DFT-PBEsol run on Ti4GeN2 (Cmcm, No. 63), Pb replacing Ti (14-fold site), on 1 of 24 sublattice sites finished: ΔE_sub = 4.92 eV
DFT (r2SCAN) run on HfSe3 (P21/m), Pb substituting for Se (site 2 of 3), 1 in 24 (remark: doubtful: it includes the strain energy of another functional's geometry) finished: ΔE_sub = 0.19 eV
SevenNet-0 (machine-learned potential) run on Sb2Se2Te (R3m, No. 160), Cu replacing Sb (next to 3 Se and 3 Te), on 1 of 14 sublattice sites (remark: doubtful: it includes the strain energy of another functional's geometry) finished: ΔE_sub = 0.77 eV
MACE-MPA-0 (machine-learned potential) run on InPd3 (Pm-3m, No. 221), Co replacing In, on 1 of 8 sublattice sites finished: ΔE_sub = 2.07 eV
optB88-vdW run on W3TaS2Se6 (Pmm2, No. 25), Br replacing Se (site 1 of 3), on 1 of 12 sublattice sites (remark: doubtful: it includes the strain energy of another functional's geometry) finished: ΔE_sub = 0.53 eV
DFT-PBEsol run on Cu3Au-type Ni3Mn, Be replacing Ni, on 1 of 24 sublattice sites finished: ΔE_sub = -0.38 eV
DFT (r2SCAN) run on Sn3CoFe2 (Cmmm, No. 65), Ga replacing Co, on 1 of 6 sublattice sites finished: ΔE_sub = 1.03 eV
r2SCAN+rVV10 run on AlAgSiSe4 (I-4, No. 82), Mn replacing Ag, on 1 of 5 sublattice sites finished: ΔE_sub = 0.26 eV